DFT results

When a Zn atom (neighbours O at 1.97, 1.98 and 1.99 Å; nearest metal Ga at 2.89 Å; 1.79 Å from the defect) at an O vacancy holding one H (charge 0; as H on metal; the missing O was bonded to 1 Ga and 2 Zn; nearest metals Ga at 1.7 Å, Zn at 1.8 Å, Zn at 1.8 Å, In at 3.1 Å and Zn at 3.5 Å) in amorphous InGaZnO4 of low density (5.24 g/cm³) is calculated with HSE06 on r2SCAN geometries (remark: not checked against measurements; a learned potential made the glass; it may ionize in a larger cell; the isotropic part lacks core polarization; this form is never the stable one in HSE06), the isotropic ⁶⁷Zn hyperfine coupling constant is 282 MHz, the ⁶⁷Zn hyperfine principal value (smallest in magnitude) is 273 MHz, the intermediate-magnitude principal value of the ⁶⁷Zn hyperfine tensor is 274 MHz and the principal ⁶⁷Zn HFCC (largest in magnitude) is 299 MHz.